Calculated properties

Compound	Method	Remark	Result
GaN covered by amorphous B2Si2O7	r2SCAN meta-GGA	a learned potential made the glass	density ρ of the insulating film 1.890 g/cm3; electronic contribution to the insulator's dielectric constant 2.024
amorphous SiO2/largely crystalline HfO2 with an oxide layer of 50% Be and 50% Y	r2SCAN with HSE06's opening	a learned potential made the glass	calculated slab band gap 5.054 eV
I-42d CuAlSe2(110) on I-42d ZnSnP2(110)	r2SCAN+rVV10 with HSE06 band edges	not checked against measurements	hole barrier from CuAlSe2 into ZnSnP2 -0.33 eV; electron barrier from ZnSnP2 into CuAlSe2 0.26 eV
crystalline W3Nb/amorphous HfSiO4 stack, interfacial oxygen 2 nm⁻²	r2SCAN meta-GGA	a learned potential made the glass; this method failed its lab check	eWF 4.378 eV
film of LaOF(100) [P4/nmm] on Ni(110) [Fm-3m]	r2SCAN+rVV10	an idealized interface; this method failed its lab check	ion-relaxed inverse interfacial capacitance C_i⁻¹ 0.6 m²/F; ΔEOT (relaxed ions) 0.2 Å
film of ScS(100) [Fm-3m] on ZnIn2Se4(100) [I-4]	r2SCAN+rVV10	this method failed a lab check: work of separation	interfacial work of separation 0.70 J/m²
Ru(0001) on NaTaO3(120) (orthorhombic perovskite structure)	r2SCAN+rVV10 with HSE06 band edges	-	E_c − E_F at the interface 0.62 eV
junction between AlP0.1875As0.8125 and AlP grown on AlP0.1875As0.8125(001)	HSE06 + spin-orbit coupling	-	electron barrier from AlP0.1875As0.8125 into AlP -0.360 eV; hole barrier from AlP0.1875As0.8125 into AlP 0.296 eV; calculated E_g(AlP0.1875As0.8125) 1.992 eV; calculated E_g(AlP) 1.929 eV